| Formula | Symmetry | Method | Result |
|---|---|---|---|
| Ag1 Te1 Tl1 | Pnma | r²SCAN+rVV10 | nearest neighbours (Ag–Te) 2.79 Å; nearest neighbours (Tl–Ag) 3.35 Å |
| K5TcO4F2 | Amm2 | r²SCAN | nearest neighbours (Tc–O) 1.83 Å; nearest neighbours (K–O) 2.58 Å; nearest neighbours (K–F) 2.59 Å |
| CaUSbO2 | I4mm | r²SCAN | nearest neighbours (U–O) 2.19 Å; nearest neighbours (Ca–O) 2.35 Å; nearest neighbours (Ca–Sb) 3.46 Å |
| Nb1 Pd1 Rh1 Ru1 | Pmmm | r²SCAN | nearest neighbours (Nb–Ru) 2.71 Å; nearest neighbours (Rh–Pd) 2.71 Å |